DFT results

crystal, space group, theory, result
CuTa4Se8, P63/mmc, DFT (r2SCAN), average volume of copper atoms by Bader partitioning 12.3 Å³; average volume of tantalum atoms by Bader partitioning 14.2 Å³; average volume of selenium atoms by Bader partitioning 25.2 Å³
KV3O6(SeO3)2, No. 173, DFT (r2SCAN), average volume of potassium atoms by Bader partitioning 22.3 Å³; average volume of vanadium atoms by Bader partitioning 6.5 Å³; average volume of selenium atoms by Bader partitioning 15.8 Å³; average volume of oxygen atoms by Bader partitioning 14.6 Å³
C5H4N4O, No. 14, r2SCAN+rVV10, average volume of carbon atoms by Bader partitioning 9.1 Å³; average volume of hydrogen atoms by Bader partitioning 4.9 Å³; average volume of oxygen atoms by Bader partitioning 16.0 Å³; average volume of nitrogen atoms by Bader partitioning 12.6 Å³
Co5Ru, No. 38, DFT (r2SCAN), average volume of cobalt atoms by Bader partitioning 10.7 Å³; average volume of ruthenium atoms by Bader partitioning 14.2 Å³
CoNiAs4, P2/m, DFT (r2SCAN), average volume of cobalt atoms by Bader partitioning 11.1 Å³; average volume of nickel atoms by Bader partitioning 11.5 Å³; average volume of arsenic atoms by Bader partitioning 18.1 Å³
Cu2NiO3, No. 59, r2SCAN+U, average volume of copper atoms by Bader partitioning 9.5 Å³; average volume of nickel atoms by Bader partitioning 8.6 Å³; average volume of oxygen atoms by Bader partitioning 10.5 Å³
CdZnO2, Pc, DFT (r2SCAN), average volume of cadmium atoms by Bader partitioning 14.4 Å³; average volume of zinc atoms by Bader partitioning 10.6 Å³; average volume of oxygen atoms by Bader partitioning 12.7 Å³
V2WFe, P4/mmm, DFT (r2SCAN), average volume of vanadium atoms by Bader partitioning 10.5 Å³; average volume of tungsten atoms by Bader partitioning 18.6 Å³; average volume of iron atoms by Bader partitioning 14.8 Å³